Crystal; Space group; System; Functional; Remark; Result
CaGeN2; P212121; -; DFT (r2SCAN); -; "density 4.46 g/cm³; cohesive energy 4.67 eV/atom"
PbY3BiSi3O13; P63; temperature: 300; Boltzmann equation in PET-MAD, on a structure that the potential relaxed and DFT didn't; -; "mean lattice thermal conductivity at 300 K by the Boltzmann equation in a learned potential 1.20 W/(m K); lattice thermal conductivity in its best direction at 300 K by the Boltzmann equation in a learned potential 1.81 W/(m K); lattice thermal conductivity in its worst direction at 300 K by the Boltzmann equation in a learned potential 0.89 W/(m K); ratio of the best direction's lattice thermal conductivity to the worst's at 300 K by the Boltzmann equation in a learned potential 2.03; mean lattice thermal conductivity with one isotope of each element at 300 K by the Boltzmann equation in a learned potential 1.20 W/(m K); mean width of the phonons, as a share of their frequency, at 300 K by the Boltzmann equation in a learned potential 4.38 %"
ordered Cd0.6Zn0.4Te0.2Se0.8; Imm2; -; an optimally tuned hybrid (PBE-based); -; "tuned share of exact exchange at short range 34.0 %; spread of the Wannier function that it's tuned on 3.50 Å²"
Zn2SiO4; I-42d; temperature: 300; DFT (r2SCAN); -; "lattice thermal conductivity in its best direction at 300 K by the Boltzmann equation in r2SCAN 11.08 W/(m K); mean lattice thermal conductivity with one isotope of each element at 300 K by the Boltzmann equation in r2SCAN 10.79 W/(m K); share of the heat-carrying phonons' scattering that is by four-phonon collisions at 300 K by the Boltzmann equation in r2SCAN 6.1 %; free path beyond which half of the heat is carried at 300 K by the Boltzmann equation in r2SCAN 81.3 nm; lattice thermal conductivity along a at 300 K by the Boltzmann equation in r2SCAN 10.25 W/(m K); lattice thermal conductivity along b at 300 K by the Boltzmann equation in r2SCAN 10.25 W/(m K)"
ordered GeSe0.875S0.125; P-1; -; hybrid DFT (HSE06); -; calculated band gap 1.41 eV
Li2Cu5Zn5; P3m1; -; r²SCAN, for the best-conducting or the mean polarisation; -; energy of the lowest plasmon for the best-conducting or the mean polarisation 12.90 eV
TiIr2B2; C2/m; no spin; DFT (r2SCAN); -; "density 13.10 g/cm³; cohesive energy 6.80 eV/atom; states at Fermi level 0.524 per eV per atom"
ordered Mg0.25Cd0.75Te; P-43m; -; r²SCAN+rVV10; -; "density 5.27 g/cm³; energy above competing phases 2 meV/atom; cohesive energy 2.61 eV/atom"
LiMg4Cd2Ga; I4/mcm; (301) facet; DFT (r2SCAN); -; surface energy 0.73 J/m2
ordered Hg0.25Cd0.75Se; I-42m; -; r²SCAN+rVV10; -; volume 28.5 Å³/atom
Cs2ScRe(CN)6; Fm-3m; -; r²SCAN+rVV10; -; volume 19.3 Å³/atom
cubic spinel ZnIn2O4; -; -; DFT (r2SCAN); -; magnetic moment 0.00 μB/atom
YScBe2B2; P-3m1; -; DFT (r2SCAN); -; "density 3.75 g/cm³; cohesive energy 5.00 eV/atom; states at Fermi level 0.288 per eV per atom"
Mg3W2Mo3N10; R3m; -; hybrid DFT (HSE06); -; calculated least direct gap 1.28 eV
Mo4P3Te2; R3m; -; r²SCAN+D4; -; calculated band gap 0.00 eV
CuAmO2; P63/mmc; -; r²SCAN+U; -; "calculated least direct gap 0.58 eV; calculated band gap with spin-orbit coupling 0.39 eV"
ScAsSe3; R3m; -; vdW-DF-cx; -; magnetic moment 0.00 μB/atom
CsGaSi7Te12; P1; -; DFT-PBEsol; -; bulk modulus 6 GPa
CaTi(BO3)2; R-3; (01-12) facet; DFT (r2SCAN); -; surface energy 0.77 J/m2
CaSnSe2; P4/mmm; -; hybrid DFT (HSE06); -; formation energy -1.30 eV/atom
Sc3ZnO; Pm-3m; -; DFT (r2SCAN); -; "resistivity at 300 K of a square wire 8 nm wide in r2SCAN, with any correction for spin-orbit coupling 38.9 μΩ cm; Drude lifetime of the electrons at 300 K in r2SCAN, with any correction for spin-orbit coupling 22.6 fs; phonon-limited resistivity at 77 K by Ziman's formula in r2SCAN, with any correction for spin-orbit coupling 2.24 μΩ cm; plasma energy in r2SCAN 3.02 eV; rise of the phonon-limited resistivity with temperature at 300 K in r2SCAN, with any correction for spin-orbit coupling 0.408 % per K; ratio of the highest to the lowest resistivity by direction in r2SCAN, with any correction for spin-orbit coupling 1.00"
Rb4KTlCd2Ga2Se8; P21; -; DFT (r2SCAN); -; calculated band gap 2.59 eV
Ba2TaO4; I4/mmm; -; DFT (r2SCAN); -; formation energy -3.06 eV/atom
TiAs2Se2; R-3m; spin-orbit: if heavy; r²SCAN with the coupling to phonons; relaxed again to a c axis 7% longer than its try's; Sommerfeld coefficient γ in r2SCAN, with any correction for spin-orbit coupling 4.33 mJ/(mol K²)
GaMo4O6; P4/mbm; -; DFT (r2SCAN); -; "ratio of the second-greatest to the greatest of the three principal plasma energies 0.32; share of sunlight that a flat surface absorbs 60 %; transmittance of daylight through a film 200 nm thick 0.00 %; plasmonic quality −ε1/ε2 at 555 nm 0.00; reflectance at 555 nm 34 %; contrast of the reflectance between polarisations at 555 nm 5 points"
BaZnSnS4; Ama2; -; r²SCAN+rVV10, for one domain at 0 K; -; size of the longitudinal piezoelectric coefficient d along c 0.4 pC/N
VMn2Fe; Fm-3m; (111) surface; DFT (r2SCAN); -; surface energy 2.28 J/m2
Ba2Sr2AsPH2; P21/m; -; r²SCAN+rVV10; -; formation energy -1.10 eV/atom
(As2)(S6)2(As4O6)2; R-3m; -; HSE06+D3; -; "calculated least direct gap 2.93 eV; density 3.18 g/cm³; energy above competing phases 141 meV/atom"
Bi4In6Ga6O21; Cm; -; DFT (r2SCAN); -; formation energy -1.66 eV/atom
CaAl2C2; P-3m1; -; DFT (r2SCAN); -; volume 12.9 Å³/atom
NaZnP; P4/nmm; -; DFT (r2SCAN); -; volume 18.6 Å³/atom